{"compound": "Cu6Te3Se", "space_group": "R3", "method": "MACE-MPA-0 (machine-learned potential)", "remark": "without LO-TO splitting", "top zone-centre optical mode [1/cm]": 190}
{"compound": "Na2H6GeO6", "space_group": "R-3", "method": "SevenNet-l3i5 (machine-learned potential)", "remark": "doubtful: it relaxed to a cell whose proportions differ from the given one's by over 8%; without LO-TO splitting", "top zone-centre optical mode [1/cm]": 3431}
{"compound": "SnMg4Se2Te3", "space_group": "R3m", "method": "PBEsol", "remark": "without LO-TO splitting", "top zone-centre optical mode [1/cm]": 287}
{"compound": "intermetallic Hf2RuZn", "space_group": "P4/mmm", "method": "PBEsol", "remark": "without LO-TO splitting", "top zone-centre optical mode [1/cm]": 178}
{"compound": "intermetallic TaNi6Al", "space_group": "P4/mmm", "method": "PBEsol", "remark": "without LO-TO splitting", "top zone-centre optical mode [1/cm]": 330}
{"compound": "AlGa4As3N2", "space_group": "C2", "system": "at 12 GPa", "method": "HSE06", "remark": "without LO-TO splitting", "top zone-centre optical mode [1/cm]": 689}
{"compound": "Sr2AlAsO6", "space_group": "Fm-3m", "system": "+2% uniaxial strain along [111]", "method": "r2SCAN", "remark": "without LO-TO splitting", "top zone-centre optical mode [1/cm]": 783}
{"compound": "In2Al3P5 (indium aluminum phosphide)", "space_group": "I-4m2", "system": "at 3 GPa", "method": "r2SCAN", "remark": "without LO-TO splitting", "top zone-centre optical mode [1/cm]": 468}
{"compound": "LaCsSe2O8", "space_group": "P-3m1", "method": "r2SCAN", "remark": "without LO-TO splitting", "top zone-centre optical mode [1/cm]": 971}
{"compound": "ScAgSO5", "space_group": "C2/c", "method": "MACE-MPA-0 (machine-learned potential)", "remark": "without LO-TO splitting", "top zone-centre optical mode [1/cm]": 1049}
{"compound": "intermetallic Zr5Mo", "space_group": "C2/m", "system": "ε_biax = +2.4% in the (001) plane, all other strains zero", "method": "r2SCAN", "remark": "without LO-TO splitting", "top zone-centre optical mode [1/cm]": 185}
{"compound": "Ba3In2O6 (barium indium oxide)", "space_group": "I4/mmm", "system": "biaxially strained by +2% in the (110) plane", "method": "PBEsol", "remark": "without LO-TO splitting", "top zone-centre optical mode [1/cm]": 534}
{"compound": "Hf3SeS", "space_group": "Cmcm", "method": "PET-OMat-S (machine-learned potential)", "remark": "without LO-TO splitting", "top zone-centre optical mode [1/cm]": 271}
{"compound": "CrNbC2 (chromium niobium carbide)", "space_group": "Pmm2", "method": "PBEsol", "remark": "without LO-TO splitting", "top zone-centre optical mode [1/cm]": 610}
{"compound": "intermetallic VRu2Zn", "space_group": "P4/mmm", "system": "under uniaxial strain of -1.5% in the [110] direction", "method": "r2SCAN", "remark": "without LO-TO splitting", "top zone-centre optical mode [1/cm]": 273}
{"compound": "Be2Hg2SSe3", "space_group": "P3m1", "system": "lattice fixed to that of Cd2Be2SSe3", "method": "PET-OMAD-S (machine-learned potential)", "remark": "without LO-TO splitting", "top zone-centre optical mode [1/cm]": 606}